Task: estimate the r2SCAN meta-GGA result for post-perovskite IrNaO3.
Answer: E_f -1.19 eV/atom

Q: What does r2SCAN+DMFT at 600 K with a fixed double counting give for Rh2FeGa in Fm-3m (double counting: fixed, kelvin: 600)?
A: The relative DMFT spectral weight of the magnetic ions at the poorer gap edge (taken as 0 for no gap or a gap set by a wide band) is 0.00 %.